{"compound": "tetragonal Hf-Ni-Cu compound HfNi₂Cu", "space_group": "I4/mmm", "method": "DFT (r2SCAN)", "electronic density of states near the Fermi level (within about 0.2 eV) [states/eV per atom]": 0.378, "avg. Fermi velocity vF [10⁵ m/s]": 4.881}
{"compound": "(10-10) hexagonal La-Cu-Al compound La₂Cu₃Al surface", "space_group": "P6₃/mmc", "system": "14.4 Å thick", "method": "vdW-DF3-opt1", "electronic density of states near the Fermi level (within about 0.2 eV) [states/eV per atom]": 0.620}